[HSE06 hybrid DFT] CaGd2O4 [Fd-3m]: calculated direct band gap = 5.49 eV
[r2SCAN meta-GGA] Sr2MgPd3Sb4 [P-4m2] (remark: metallic, and in good metals electrons carry most of the heat): B/G ratio = 3.29, longitudinal speed of sound = 3.82 km/s, transverse sound velocity = 1.78 km/s, average speed of sound = 2.00 km/s, Debye temperature (Θ_D) = 206 K, theoretical minimum κ_L = 0.49 W/(m·K)
[r²SCAN+rVV10] Rb3PuSb2Te6 [C2/m]: maximum spin moment within an atomic sphere = 4.98 Bohr magnetons
[r2SCAN meta-GGA] Pd7Bi2Te2 [C2/m]: N_4d(E_F) of Pd in states/(eV·Pd atom) = 0.19, N_6s(E_F) of Bi in states/(eV·Bi atom) = 0.025, N_6p(E_F) of Bi in states/(eV·Bi atom) = 0.34, N_5s(E_F) of Te in states/(eV·Te atom) = 0.041, N_5p(E_F) of Te in states/(eV·Te atom) = 0.25